the reaction Ru(dmpd)* → Ru* + dmpd* on Ru(10-15), dmpd: 2,4-dimethylpentadienyl by harmonic transition-state theory on r2SCAN+rVV10//rev-vdW-DF2 (remark: the same calculation in rev-vdW-DF2 missed its lab check on barriers; an earlier saddle may be higher) → base-10 logarithm of the forward reaction rate constant in s⁻¹ at 200 °C 9.9, base-10 logarithm of the forward reaction rate constant in s⁻¹ at 300 °C 10.3, base-10 logarithm of the forward reaction rate constant in s⁻¹ at 400 °C 10.7, log10 of the reverse rate coefficient in s⁻¹ per surface site at 300 °C, for unit coverages of the reacting species 7.6
the reaction Ta(HF)(NH)F3* → Ta(NH)F3* + HF* on N-terminated ε-TaN(10-11) by harmonic transition-state theory on RPBE//rev-vdW-DF2 (remark: a reactant or product has no intact minimum) → base-10 logarithm of the forward reaction rate constant in s⁻¹ at 200 °C 4.4, base-10 logarithm of the forward reaction rate constant in s⁻¹ at 300 °C 5.9, base-10 logarithm of the forward reaction rate constant in s⁻¹ at 400 °C 6.9
reaction TiCp(NH)* → TiCpN* + H* on N/Ti-terminated TiN(100) by harmonic transition-state theory on rev-vdW-DF2 (remark: this method missed its lab check on barriers; the barrier may be too low, as DFT didn't follow the whole path) → base-10 logarithm of the forward reaction rate constant in s⁻¹ at 200 °C 2.5, base-10 logarithm of the forward reaction rate constant in s⁻¹ at 300 °C 4.2, base-10 logarithm of the forward reaction rate constant in s⁻¹ at 400 °C 5.5, log10 of the reverse rate coefficient in s⁻¹ per surface site at 300 °C, for unit coverages of the reacting species 12.6
reaction Mo(N(CH3)2)2(NH3)* → Mo(HN(CH3)2)(N(CH3)2)(NH2)* on Mo/N-terminated β-Mo2N(001) by harmonic transition-state theory on optB88-vdW//rev-vdW-DF2 (remark: the same calculation in rev-vdW-DF2 missed its lab check on barriers; close to its periodic image, so may depend on the cell's size; further bonds break past the saddle) → base-10 logarithm of the forward reaction rate constant in s⁻¹ at 200 °C 0.2, base-10 logarithm of the forward reaction rate constant in s⁻¹ at 300 °C 2.4, base-10 logarithm of the forward reaction rate constant in s⁻¹ at 400 °C 3.9, log10 of the reverse rate constant in s⁻¹ at 300 °C 2.4
decomposition CH2OH* → HCHO* + H* over Si-terminated PtSi(011), indexed with b < a < c by harmonic transition-state theory on optB88-vdW//rev-vdW-DF2 (remark: the same calculation in rev-vdW-DF2 missed its lab check on barriers) → base-10 logarithm of the forward reaction rate constant in s⁻¹ at 200 °C 3.7, base-10 logarithm of the forward reaction rate constant in s⁻¹ at 300 °C 5.1, base-10 logarithm of the forward reaction rate constant in s⁻¹ at 400 °C 6.0, log10 of the reverse rate coefficient in s⁻¹ per surface site at 300 °C, for unit coverages of the reacting species -2.3
the reaction SiO* → O* + Si* on Mo(110) by harmonic transition-state theory on RPBE//rev-vdW-DF2 → base-10 logarithm of the forward reaction rate constant in s⁻¹ at 200 °C 11.5, base-10 logarithm of the forward reaction rate constant in s⁻¹ at 300 °C 11.8, base-10 logarithm of the forward reaction rate constant in s⁻¹ at 400 °C 11.9, log10 of the reverse rate coefficient in s⁻¹ per surface site at 300 °C, for unit coverages of the reacting species 3.7, base-10 logarithm of the reactive sticking coefficient at 300 °C 0.0
AlH2Cl(ads) → AlHCl(ads) + H(ads) on IrAl(110) with mixed Al/Ir termination by harmonic transition-state theory on rev-vdW-DF2 (remark: this method missed its lab check on barriers; a bond is so stretched that an adsorbate may be little more than its pieces) → base-10 logarithm of the forward reaction rate constant in s⁻¹ at 200 °C 13.0, base-10 logarithm of the forward reaction rate constant in s⁻¹ at 300 °C 13.1, base-10 logarithm of the forward reaction rate constant in s⁻¹ at 400 °C 13.1, log10 of the reverse rate coefficient in s⁻¹ per surface site at 300 °C, for unit coverages of the reacting species 10.2
elementary step SiF3I* + * → SiF3* + I* on NbSi2(10-12) with Si termination by harmonic transition-state theory on RPBE//rev-vdW-DF2 (remark: the reactant is unbound in this method, so this means little) → base-10 logarithm of the forward reaction rate constant in s⁻¹ at 200 °C 10.0, base-10 logarithm of the forward reaction rate constant in s⁻¹ at 300 °C 10.4, base-10 logarithm of the forward reaction rate constant in s⁻¹ at 400 °C 10.7